DFT results

formula & space group & theory & softest optical mode frequency at q = 0 (negative if unstable) [cm⁻¹] \\
\hline
Ge6H16O4P2 & P-1 & rVV10 & 33.05 \\
Ca5CrNi2O8 & #123 & DFT (PBEsol) & -189.4 \\